Calculated properties

- Sn4As3 (R-3m): isotropic Eliashberg theory in r2SCAN superconducting temperature by isotropic Eliashberg theory 0.9 K [expt.: superconducting temperature 1.2 K (laitakarite type)]
- LuY3Te4 (Pm-3m): r2SCAN, from the optical spectrum plasma energy of the free electrons 5.75 eV
- monoclinic O₅Sb₂Si (C2/c): PBEsol density 4.30 g/cm³
- orthorhombic ClGaHfS₄ (Pmmn): r2SCAN+rVV10 electron effective mass 0.55 m_e